Simulation summary

crystal & symmetry & system & functional & remark & result \\
\hline
hexagonal GaN & P63mc, hexagonal & Ga-site Cu at an a+c mixed threading dislocation (TMD), b = 1/3⟨11-23⟩, line direction [0001], slip plane (1-100), lowest-energy core found, one defect every 10.4 Å along the line & HSE06 on r2SCAN geometries & not checked against measurements & thermodynamically stable defect charge state at the core, midgap Fermi level -1 e; equilibrium charge state q in the bulk for EF = E_VBM + Eg/2 -1 e; charge transition level ε(0/-1) at the dislocation core, relative to the bulk VBM 1.38 eV; charge transition level ε(-1/-2) at the dislocation core, relative to the bulk VBM 2.74 eV; ε(+1/0) − E_VBM in the bulk 0.30 eV; ε(0/-1) − E_VBM in the bulk 0.99 eV \\
Ag atom dissolved interstitially in amorphous TiO2 & - & EF − E_VBM = Eg/2 & HSE06 on r2SCAN geometries & not checked against measurements; a learned potential made the glass & energetically favored charge state 1 e \\
hexagonal SiC & P63mc, hexagonal & Li_i at the 90° Si-core Shockley partial in the basal plane, 4H polytype, Burgers vector 1/3⟨1-100⟩, line along ⟨11-20⟩, glide plane (0001), core structure: glide set, with the single-period reconstruction, one defect per 12.3 Å of line & HSE06 on r2SCAN geometries & not checked against measurements & thermodynamically stable defect charge state at the core, midgap Fermi level 1 e; equilibrium charge state q in the bulk for EF = E_VBM + Eg/2 1 e; charge transition level ε(+1/0) at the dislocation core, relative to the bulk VBM 2.46 eV \\
an extra Mo atom in amorphous Na2Si2O5 & - & Fermi level at mid-gap & PBEsol on r2SCAN geometries & not checked against measurements; a learned potential made the glass; a higher charge may be more stable & energetically favored charge state 2 e \\
Zn atom dissolved interstitially in amorphous Zn2SiO4 & - & EF − E_VBM = Eg/2 & DFT-r2SCAN & not checked against measurements; a learned potential made the glass & energetically favored charge state 2 e \\
cubic Ge & Fd-3m, cubic & substitutional W on the Ge site at the 30° Shockley partial dislocation, Burgers vector 1/6⟨112⟩, line along ⟨110⟩, glide plane (111), core structure: glide set, with its core atoms paired along the line, one defect per 16.1 Å of line & HSE06 on r2SCAN geometries & not checked against measurements; an electronic state is unsure & thermodynamically stable defect charge state at the core, midgap Fermi level 0.00 e; equilibrium charge state q in the bulk for EF = E_VBM + Eg/2 0.00 e; charge transition level ε(0/-1) at the dislocation core, relative to the bulk VBM 0.43 eV; ε(0/-1) − E_VBM in the bulk 0.74 eV \\
Ga atom dissolved interstitially in amorphous La2O3 & - & EF − E_VBM = Eg/2 & r2SCAN+rVV10 on r2SCAN geometries & not checked against measurements; a learned potential made the glass & energetically favored charge state 3 e \\
Fe atom dissolved interstitially in amorphous Al2O3 & - & EF − E_VBM = Eg/2 & DD-PBE0 on r2SCAN geometries & not checked against measurements; a learned potential made the glass & energetically favored charge state 2 e \\
interstitial Y in a-SiOₓ with stoichiometry parameter x = 1.5 & - & EF − E_VBM = Eg/2 & PBEsol on r2SCAN geometries & not checked against measurements; the glass is a bond-switching model & energetically favored charge state 1 e \\
one Mn atom dissolved in the fluorosilicate dielectric (SiOF) with 7% F & - & EF − E_VBM = Eg/2 & DD-PBE0 on r2SCAN geometries & not checked against measurements; the glass is a bond-switching model; no lower charge was tried & energetically favored charge state 2 e \\
cubic GaSb & F-43m, cubic & beryllium on the gallium sublattice at the Sb-core 30° Shockley partial dislocation, Burgers vector 1/6⟨112⟩, line along ⟨110⟩, glide plane (111), core structure: glide set, with its core atoms paired along the line, one defect per 17.3 Å of line & HSE06 on r2SCAN geometries & not checked against measurements; an electronic state is unsure & thermodynamically stable defect charge state at the core, midgap Fermi level -1 e; equilibrium charge state q in the bulk for EF = E_VBM + Eg/2 -1 e \\
excess Y atom dissolved in methylated organosilicate (SiCOH), one –CH3 per Si & - & EF − E_VBM = Eg/2 & DD-PBE0 on r2SCAN geometries & not checked against measurements; the glass is a bond-switching model; a higher charge may be more stable & energetically favored charge state 1 e \\
one excess Ta atom in hydrogenated a-SiN at 20 at.% H & - & EF − E_VBM = Eg/2 & PBEsol on r2SCAN geometries & not checked against measurements; the glass is a bond-switching model & energetically favored charge state 1 e \\
an extra Mo atom in borophosphosilicate glass with three B and two P to 14 Si & - & Fermi level at mid-gap & HSE06 on r2SCAN geometries & not checked against measurements; the glass is a bond-switching model; no lower charge was tried & energetically favored charge state 1 e \\
cubic GaAs & F-43m, cubic & substitutional Fe on the Ga site at the As-core undissociated 60° dislocation, Burgers vector 1/2⟨110⟩, line along ⟨110⟩, glide plane (111), core structure: glide set, with a 5/7 ring and a single period, one defect per 16.0 Å of line & HSE06 on r2SCAN geometries & not checked against measurements & thermodynamically stable defect charge state at the core, midgap Fermi level -1 e; equilibrium charge state q in the bulk for EF = E_VBM + Eg/2 -1 e; ε(0/-1) − E_VBM in the bulk 0.36 eV \\
Ti atom dissolved interstitially in amorphous La2O3 & - & EF − E_VBM = Eg/2 & r2SCAN+rVV10 on r2SCAN geometries & not checked against measurements; a learned potential made the glass & energetically favored charge state 4 e \\
extra Ag atom in organosilicate glass (SiCOH) with one methyl group to three Si & - & EF − E_VBM = Eg/2 & HSE06 on r2SCAN geometries & not checked against measurements; the glass is a bond-switching model & energetically favored charge state 1 e \\
an extra La atom in densified amorphous SiO2 & - & Fermi level at mid-gap & DFT-r2SCAN & not checked against measurements; the glass is a bond-switching model & energetically favored charge state 1 e \\
cubic ZnTe & F-43m, cubic & Cd substituting for Zn at an undissociated screw dislocation, Burgers vector 1/2⟨110⟩, line along ⟨110⟩, lowest-energy core found, one defect per 17.3 Å of dislocation line & HSE06 on r2SCAN geometries & not checked against measurements & thermodynamically stable defect charge state at the core, midgap Fermi level 0.00 e; equilibrium charge state q in the bulk for EF = E_VBM + Eg/2 0.00 e; charge transition level ε(+2/0) at the dislocation core, relative to the bulk VBM 0.25 eV \\
Ni atom dissolved interstitially in amorphous Nb2O5 & - & EF − E_VBM = Eg/2 & HSE06 on r2SCAN geometries & not checked against measurements; a learned potential made the glass & energetically favored charge state 2 e \\
Ru atom dissolved interstitially in amorphous Zn2SiO4 & - & EF − E_VBM = Eg/2 & DD-PBE0 on r2SCAN geometries & not checked against measurements; a learned potential made the glass & energetically favored charge state 2 e \\
an extra Sn atom in phosphosilicate glass with one P to eight Si & - & Fermi level at mid-gap & PBEsol on r2SCAN geometries & not checked against measurements; the glass is a bond-switching model; no lower charge was tried & energetically favored charge state 0.00 e \\
Ir atom dissolved interstitially in amorphous GeSe2 & - & EF − E_VBM = Eg/2 & DD-PBE0 on r2SCAN geometries & not checked against measurements; a learned potential made the glass; the guest binds to a flaw of the glass in some cells & energetically favored charge state 1 e \\
an extra W atom in amorphous HfO2 & - & Fermi level at mid-gap & r2SCAN+rVV10 on r2SCAN geometries & not checked against measurements; a learned potential made the glass & energetically favored charge state 5 e \\